formula & symmetry & functional & remark & result \\
\hline
LaYIr2P2O2 & P4mm & r2SCAN & - & volume 16.5 Å3/atom \\
tetragonal Cs$_{2}$KTaPo$_{4}$ & I$\bar{4}$2m & r2SCAN+rVV10 & One compound that might be among its lowest competing phases, Ta21Po13 (structure by analogy, space group P6mm, with 136 atoms in its primitive cell), went uncalculated, so the energy above the hull may be too low & distance to the convex hull 20 meV/atom \\
PrPtF7 & P21/c & r2SCAN & - & E$_{f}$ -2.82 eV atom⁻¹ \\
rhombohedral RaRhF$_{6}$ & R$\bar{3}$m & HSE06 & - & magnitude of the largest Rh magnetic moment within atomic spheres 0.62 μB \\
tetragonal TiRhIn & P4/mmm & r2SCAN & - & 3d-projected local density of states at the Fermi level per eV per titanium atom 0.53; 4d-projected local density of states at the Fermi level per eV per rhodium atom 0.28; 5s-projected local density of states at the Fermi level per eV per indium atom 0.006; 5p-projected local density of states at the Fermi level per eV per indium atom 0.11 \\
orthorhombic Pd$_{14}$PtZn & Amm2 & r2SCAN & - & net magnetization 0.31 Bohr magnetons per atom \\
Ta3MnRu2 & Cmmm & r2SCAN & - & electric field gradient V$_{zz}$ at Mn 1.98 ×10²¹ V/m²; electric field gradient asymmetry η at the manganese nucleus 0.14; Mn NQCC (absolute value) 15.8 MHz; highest ν$_{NQR}$(Mn) 4.71 MHz \\
triclinic CaMgP$_{2}$O$_{7}$ & P$\bar{1}$ & HSE06 & - & calculated E$_{g}$ 7.22 eV \\